Computed values

Calculations on thermal ALD of cobalt films on the Co(0001) substrate by sequential exposures to [Co(acac)2] and O2 (doses: 10 Pa for 2 s then 100 Pa for 10 s, with 5 s purges, acac: acetylacetonate) with a mean-field microkinetic model on optB88-vdW//rev-vdW-DF2 (worse than guessing on published processes) (remark: this model missed its lab check; the growth of metal is probably false, as such processes give oxides; the model has no sink for the precursor's carbon, so any that stays limits growth; saturation is unsure, as dense layers rebuild the surface; self-limited growth) yield a net growth per cycle of cobalt at a deposition temperature of 300 °C of 2.5 atoms/nm² and a net growth per cycle of cobalt at a deposition temperature of 400 °C of 2.8 atoms/nm². With a mean-field microkinetic model on r2SCAN+rVV10//rev-vdW-DF2 (worse than guessing on published processes), we obtain for thermal ALD of CoSi2 on Co/Si-terminated CoSi2(110) using CoH(PF3)4, SiHCl3 and H2 in sequence (doses: 10 Pa for 2 s then 100 Pa for 10 s then 100 Pa for 10 s, with 5 s purges) (remark: this model missed its lab check; growth from the precursor alone may be false; some by-products' volatility is assumed; no growth of CoSi2; that may be false, as this functional puts deposition too far uphill) a net growth per cycle of cobalt at a deposition temperature of 100 °C of 0.00 atoms/nm², a net growth per cycle of silicon at a deposition temperature of 100 °C of 0.00 atoms/nm², a net growth per cycle of cobalt at a deposition temperature of 200 °C of 0.00 atoms/nm², a net growth per cycle of silicon at a deposition temperature of 200 °C of 0.0078 atoms/nm², a net growth per cycle of cobalt at a deposition temperature of 300 °C of 0.00 atoms/nm² and a net growth per cycle of silicon at a deposition temperature of 300 °C of 0.00 atoms/nm².